a free-standing (001) film of 6 cation layers cut from antipolar orthorhombic (Pbca) HfO2 (indexed on a 10.0 × 5.2 × 5.0 Å cell, bare, doped with 2 Y for Hf and 1 O vacancy per 52 Å² cell, dopants in the outermost cation layer) was studied in r2SCAN+rVV10 (remark: not checked against measurements), where its mean effective coordination number of Y equals 4.8, its mean bond length of Y equals 2.194 Å, its mean Bader charge of Y equals 2.16 e, its shortest distance from Y to Y equals 3.36 Å, its shortest distance from Y to O vacancy equals 2.14 Å and its mean change in the bond vectors far from the dopants equals 0.00 Å.